Calculations on H2O on Si0.5Ge0.5(100)-(2×1):H, one H on every dimer atom (adsorbed without dissociation, 0.82/nm²) with r2SCAN+rVV10 (remark: one random arrangement of the alloy) yield an adsorbate net charge from Bader analysis of -0.03 e and a change in vacuum level on adsorption of -0.06 eV.